Calculated properties

| compound | space group | case | functional | remark | result |
|---|---|---|---|---|---|
| trigonal NTa2 | P-3m1 | freestanding 1.78 nm thick membrane with (10-10) surface orientation, made, 20 atomic layers, both faces Ta-terminated and cut 0.89 Å above the next Ta layer | r²SCAN | this method missed its lab check on elements' work functions; magnetic here, unlike the bulk, perhaps spuriously | WF 4.24 eV |
| initially bare Nb(110), after adsorbing 1.1 S per nm² | - | 0.92 nm² cell | r²SCAN+rVV10 | this method missed its lab check on level shifts | surface work function 4.78 eV; Δφ vs. the unmodified surface 0.09 eV |
| initially bare Rh(100), after adsorbing 0.9 Br per nm² | - | 1.15 nm² cell | RPBE//r²SCAN+rVV10 | r2SCAN+rVV10 missed its lab check on level shifts | surface work function 4.79 eV; Δφ vs. the unmodified surface -0.13 eV |
| orthorhombic Si2Ti | Fddd | freestanding 1.24 nm thick membrane with (111) surface orientation, made, with a the shortest axis and c the longest, 20 atomic layers, both faces Si-terminated and cut 0.28 Å above the next Si layer, with 4.4 O atoms/nm² adsorbed in an ordered layer on the top face | r²SCAN | this method missed its lab check on elements' work functions; partly reconstructed from the ideal cut | (Φ_top + Φ_bottom)/2 5.09 eV |
| adsorbed layer of C atoms on Ir(100) | - | 1.19 nm² cell | rev-vdW-DF2 | - | Φ(θ = 0.8 nm⁻²) 5.83 eV; Δq_Bader per adsorbate (mean, negative for electron gain) at 0.8 nm⁻² -0.57 e; Φ(θ = 3.4 nm⁻²) 5.90 eV; Δq_Bader per adsorbate (mean, negative for electron gain) at 3.4 nm⁻² -0.58 e; Φ(θ = 5.0 nm⁻²) 5.82 eV; Δq_Bader per adsorbate (mean, negative for electron gain) at 5.0 nm⁻² -0.58 e |